Compound  System  Method  Conduction band minimum below the vacuum level [eV]
Bi2Pb2S5  2D sheet, two monolayers stacked with a 180° twist, sulfur above sulfur  LDA  5.53